Calculated properties

| crystal | symmetry | system | theory | harmonic average of the effective mass of holes over crystal directions [m_e] |
|---|---|---|---|---|
| CuAlI₃Br | Cm | at p = 1 GPa | LDA | 0.739 |